Simulation summary

## rhombohedral CoLiCs2F6 (R-3m)
PBE+U results
net spin moment: 0.40 μB/atom

## GaTa2C MAX phase (P63/mmc), nitrogen-on-carbon substitution, site fraction 1/8
GGA-PBEsol results
cell parameter a: 3.094 angstrom
lattice constant c: 13.49 angstrom
mean dopant–neighbour distance over the 6 closest atoms: 2.163 angstrom
change in average atomic volume: -0.206 %

## B2AsN (P-4m2)
r²SCAN results
Debye characteristic temperature from elastic data: 952.5 K

## orthorhombic SnSSe (Imma), (110) surface plane, t_film = 8.0 Å
PBE+D3(BJ) results
electron affinity: 5.01 eV

## monoclinic zirconia, titanium-on-zirconium substitution, site fraction 1/8
GGA-PBEsol results
substitution energy E_sub: 1.55 eV

## orthorhombic AlIn2As2Sb (Imm2), (010) surface plane, t_film = 8.7 Å
r²SCAN results
computed minimum direct energy gap: 1.092 eV

## trigonal MoWN2 (P3m1), vanadium-on-tungsten substitution (site 2 of 3), 16.7% V substitution
GGA-PBE results
density of electronic states g(E) within roughly 0.4 eV on either side of the Fermi level: 0.716 states/eV per atom
near-EF spin polarization: 2.63 %
net μ_spin per cell: 0.509 μB
largest atomic spin magnetic moment: 0.406 μB

## C54 titanium disilicide, neutral titanium monovacancy, 36-atom supercell
GGA-PBEsol results
mean radial displacement of the defect's first coordination shell (positive outward): -0.040 angstrom
max. displacement of host atoms: 0.126 angstrom

## trigonal Ge2SbAuTe5 (P3m1), bismuth-on-germanium substitution (site 1 of 2), site fraction 1/8
optB88-vdW results
density of electronic states g(E) within roughly 0.4 eV on either side of the Fermi level: 0.497 states/eV per atom

## tetragonal Sn4RuMg (I4/mcm), neutral ruthenium monovacancy, supercell size: 24 atoms, reference: pure elements
GGA-PBEsol results
remark: doubtful: it includes the strain energy of another functional's geometry
formation energy E_f: 2.06 eV

## cubic Sr4SeS3 (Pm-3m)
GGA-PBE results
average high-frequency dielectric constant: 4.783
directionally averaged long-wavelength refractive index: 2.187
birefringence n∥ − n⊥ relative to the optic axis: 0.000

## monoclinic MoTiS4 (Cm)
PBE+D3(BJ) results
mean atomic volume: 17.3 Å3/atom